Simulation summary

Calculations on monoclinic Cl5CuPt [C2/c] with r²SCAN+rVV10 yield a net magnetic moment of 0.06 μB/atom.
With r2SCAN, we obtain for double perovskite CuIrLa2O6 [P-1] a net magnetic moment of 0.20 μB/atom.
With r2SCAN, we obtain for orthorhombic CsF6MgPu [Imma] a net magnetic moment of 0.56 μB/atom.
With r2SCAN, we obtain for orthorhombic AgBaCaZn [Amm2] a net magnetic moment of 0.04 μB/atom.
Calculations on Nb12O29 [C2/m] with r2SCAN yield a net magnetic moment of 0.03 μB/atom.
Calculations on orthorhombic CuO4RhZn [Imma] with r2SCAN yield a net magnetic moment of 0.29 μB/atom.
Calculations on monoclinic MnO5PaRb [Cc] with r²SCAN+U yield a net magnetic moment of 0.38 μB/atom.
Calculations on rhombohedral La2N [R-3m] with r²SCAN+rVV10 yield a net magnetic moment of 0.29 μB/atom.
With r²SCAN+rVV10, we obtain for triclinic C16H12O11U [P-1] a net magnetic moment of 0.00 μB/atom.
Calculations on SrCuBe2F8 [C2/m] with r2SCAN yield a net magnetic moment of 0.08 μB/atom.
Calculations on Fe4Zn [I4/m] with r2SCAN yield a net magnetic moment of 2.13 μB/atom.
With r2SCAN, we obtain for monoclinic Ca3La2Pd2 [C2/m] a net magnetic moment of 0.11 μB/atom.
With r²SCAN+U, we obtain for orthorhombic CuF8MnNa2 [Cmmm] a net magnetic moment of 0.00 μB/atom.
With r2SCAN, we obtain for orthorhombic Fe3Rh [Immm] a net magnetic moment of 2.41 μB/atom. As measured, Fe0.75Rh0.25 (alloy) has a saturation moment per atom of 2.39 μB (0 K).
Calculations on rhombohedral InP2S6 [R3] with r²SCAN+rVV10 yield a net magnetic moment of 0.10 μB/atom.
Calculations on monoclinic Cl6CoIrTl [C2] with r²SCAN+U+rVV10 yield a net magnetic moment of 0.00 μB/atom.